Formula	System	Theory	Remark	Result
Cl substituting for one Mo atom 2.3 Å beneath the stepped Mo(321) surface	-	RPBE on rescaled rev-vdW-DF2 geometries	the same calculation in rev-vdW-DF2 missed its lab check on pure metals	substitution energy of Cl for Mo (Cl referenced to gas-phase HCl minus ½ H2, Mo to solid Mo) 4.44 eV; impurity segregation energy, E(this site) − E(same site type 4.0 Å deep) 0.08 eV
Ga in place of one Ta atom in the top plane of the Ta(110) surface	-	RPBE on rescaled rev-vdW-DF2 geometries	the same calculation in rev-vdW-DF2 missed its lab check on pure metals	substitutional incorporation energy (Ga source: gaseous GaH3 minus 3/2 H2, Ta sink: crystalline Ta) -2.10 eV; impurity segregation energy, E(this site) − E(same site type 4.6 Å deep) -0.72 eV
Mo replacing one Si atom at a depth of 0.6 Å in Ni-terminated δ-Ni2Si(100)	axes b < a < c	BEEF-vdW on rescaled rev-vdW-DF2 geometries	the same calculation in rev-vdW-DF2 missed its lab check on pure metals; the clean slab may be magnetic	substitution energy of Mo for Si relative to bulk Mo and bulk Si 2.54 eV
substitutional Sb on one Si site 4.2 Å below the Si-terminated TaSi2(10-12) surface	-	r²SCAN+rVV10 on rescaled rev-vdW-DF2 geometries	the same calculation in rev-vdW-DF2 missed its lab check on pure metals	substitutional incorporation energy (Sb source: gaseous SbH3 minus 3/2 H2, Si sink: crystalline Si) 0.36 eV
amorphous Ta36Si14N50 with one Ta atom replaced by Be	mean over sites	RPBE on r²SCAN geometries	not checked against measurements; a learned potential made the glass; only 1 site gave a value	substitutional energy with respect to bulk beryllium and bulk tantalum 0.30 eV
F in place of one Ru atom 2.2 Å below the Ru/Si-terminated CsCl-type RuSi(110) surface	F relaxes off the site	rev-vdW-DF2	this method missed its lab check on pure metals; metastable, as the impurity lies over 1 eV lower away from the site	substitution energy of F for Ru (F referenced to gas-phase HF minus ½ H2, Ru to solid Ru) 3.38 eV; impurity segregation energy, E(this site) − E(same site type 4.2 Å deep) -0.56 eV
substitutional Ti at a site 2.1 Å below the Cu(111) surface	-	r²SCAN+rVV10 on rescaled rev-vdW-DF2 geometries	the same calculation in rev-vdW-DF2 missed its lab check on pure metals	substitution energy of Ti for Cu relative to bulk Ti and bulk Cu 0.28 eV; impurity segregation energy, E(this site) − E(same site type 4.1 Å deep) 0.03 eV
As in place of one Si atom 1.9 Å below the Si-terminated NbSi2(10-12) surface	-	BEEF-vdW on rescaled rev-vdW-DF2 geometries	the same calculation in rev-vdW-DF2 missed its lab check on pure metals	substitutional incorporation energy (As source: gaseous AsH3 minus 3/2 H2, Si sink: crystalline Si) -0.43 eV; impurity segregation energy, E(this site) − E(same site type 4.1 Å deep) -0.09 eV
tantalum replacing one molybdenum atom 4.6 Å below the tetragonal MoSi2(110) surface terminated by molybdenum and silicon	-	RPBE on rescaled rev-vdW-DF2 geometries	the same calculation in rev-vdW-DF2 missed its lab check on pure metals	substitution energy of Ta for Mo relative to bulk Ta and bulk Mo 0.45 eV
Mo in place of one Si atom 0.6 Å below the Co/Si-terminated CoSi(100) surface	-	BEEF-vdW on rescaled rev-vdW-DF2 geometries	the same calculation in rev-vdW-DF2 missed its lab check on pure metals; the clean slab may be magnetic	substitution energy of Mo for Si relative to bulk Mo and bulk Si 1.59 eV
substitutional W at the Si site 2.1 Å below the Sc-terminated ScSi(010) surface	axes c < a < b, W relaxes off the site	r²SCAN+rVV10 on rescaled rev-vdW-DF2 geometries	the same calculation in rev-vdW-DF2 missed its lab check on pure metals; a host atom moved far off its site	substitution energy of W for Si relative to bulk W and bulk Si 3.45 eV
substitutional Ge at the Al site 4.2 Å below the Al/Ru-terminated RuAl(110) surface	-	RPBE on rescaled rev-vdW-DF2 geometries	the same calculation in rev-vdW-DF2 missed its lab check on pure metals	substitution energy of Ge for Al relative to bulk Ge and bulk Al 0.55 eV